Simulation summary

When tetragonal Cu2Pd5Te (space group I4/mmm, #139) is calculated with DFT-r2SCAN, the permittivity at 633 nm (ε1) is -7.8 and the permittivity at 633 nm (ε2) is 18. We ran DFT-r2SCAN on tetragonal Zn4NiTi5 (space group P4/mmm, #123) and found that its absorption of a small sphere in water (400 to 700 nm) is 15 μm²/μm³ and its absorption of a small sphere in water (700 to 1350 nm) is 6.5 μm²/μm³.